Calculated properties

Q: What does r2SCAN+rVV10 give for the ligand transfer F* + BBr3 → Br* + BFBr2, which hands Br to a top Sc atom (originally bonded to 5 F) on ScF3(100) at its fivefold site (1.62 nm² surface cell)?
A: The d(Br–Sc) of the new bond in the product is 2.82 angstrom.